HfWSi₂C₄ (space group No. 156), P3m1 order with 30% unlike pairs | r²SCAN | density of states within about 0.4 eV of the Fermi level: 0.298 states/eV per atom | energy relative to the P3m1 order with 20% unlike pairs: 26.96 meV/atom
C₆H₄BrNO₂ (space group No. 2), at 1.5 GPa | rVV10 | hole mass (harmonic mean over directions): 2.199 m_e
NpGa3 (space group P4/mmm), +1.5% uniaxial strain along [110] | PBEsol+SOC (remark: not the ground state) | net magnetic moment: 0.00 μB/atom
tetragonal double perovskite Sr₂FeNbO₆ | r²SCAN (remark: not the ground state) | largest spin moment on one atom: 4.127 μB